According to RPBE, Ti at the (10-12)[1-210] symmetric tilt grain boundary in hcp Ru (one solute atom per 0.69 nm²) (remark: the same calculation in r2SCAN missed its lab check) has a solute segregation energy to the lowest-energy site from a substitutional site in bulk Ru (negative if bound) of -0.37 eV.